Computed values

monoclinic WMoSi4 (C2/m, No. 12), (1 0 0) surface plane, 7.8-Å-thick slab; LDA; average distance from each atom to its closest neighbor: 2.512 Å; extent of the slab's atomic coordinates along the surface normal: 6.252 Å; smallest interatomic separation: 2.499 Å
Fe3CoB2 (Fmm2), (110) surface, 5.4 Å film; PBE; electron work function: 4.28 eV
orthorhombic Pb2SnSe2Te (Imm2, No. 44), (0 1 0) surface plane, 9.3-Å-thick slab; AM05; E_vac − E_CBM: 3.72 eV
lacunar spinel GaNb4Se8, neutral missing Nb atom (v_Nb), 26-atom supercell, referenced to the pure elements; WC (remark: doubtful: it includes the strain energy of another functional's geometry); E_form: 3.17 eV
orthorhombic V2O5 (Pmmn, No. 59), (0 1 0) surface plane, 17.5-Å-thick slab; HSE06; ionisation energy: 7.62 eV
orthorhombic Cd4STe3 (Pmm2, No. 25); PET-OMat-S+D3(BJ) (machine-learned potential); heat of formation: -0.42 eV/atom
Mo2S2SeTe (P3m1), neutral Te vacancy, 24-atom cell, from the pure elements; PBE+D3(BJ); E_form: 1.91 eV
TaNbS8 (P422), Se substituting for S, 12.5% Se; r²SCAN; DOS within ~0.4 eV of E_F: 0.229 states/eV per atom
Ga2AlPAs2 (P3m1); PET-OMAD-S (machine-learned potential); lowest zone-center optical phonon frequency (negative if imaginary): 51.82 cm-1
rhombohedral Mo6SbS8 (R-3, No. 148), Cl substituting for S (Cl_S) (next to 4 Mo), dopant: Cl, 12.5%; rev-vdW-DF2 (remark: doubtful: the average over energy may be far from the value at the Fermi level itself, and can even change the other way); DOS within ~0.4 eV of E_F: 0.288 states/eV per atom
rhombohedral Ti3AlO6 (R3, No. 146); BLYP (remark: doubtful: it includes the strain energy of another functional's geometry); heat of formation: -3.12 eV/atom
orthorhombic HfZrSi2 (Pmc21, No. 26), (0 1 0) surface plane, 5.2-Å-thick slab; PBEsol; DOS within ~0.2 eV of E_F: 1.015 states/eV per atom
hcp Cu, (10-10) surface plane, 6.6-Å-thick slab; PBEsol; electron work function: 4.74 eV; vs lab value: Cu (phase not stated): work function = 4.59 eV (one particular crystal face)
CdPd7Si4 (Cm), middle pair; PBEsol (remark: doubtful: the cells may differ in a second way, such as a distortion that only some of them made, so their differences needn't come from the stated change); DOS within ~0.4 eV of E_F: 0.303 states/eV per atom; pair binding energy (negative = bound): -0.824 eV
orthorhombic Hf2ZrTi3C2N4 (Amm2, No. 38); PBE; heat of formation: -1.47 eV/atom
monoclinic GaScSb2SeTe5 (Pm, No. 6); LDA (remark: doubtful: it includes the strain energy of another functional's geometry); ΔH_mix relative to GaSb3SeTe5 (Pm) and GaSc3SeTe5 (Pm): 39.09 meV/atom